Calculated properties

LDA run on orthorhombic GeS (space group Pnma) finished: calculated band gap = 1.00 eV; vs experimental value: band gap = 1.65 eV (orthorhombic, direct)
HSE06@PBE run on PbBr2 (lead bromide), nanosheet finished: ionization energy = 7.63 eV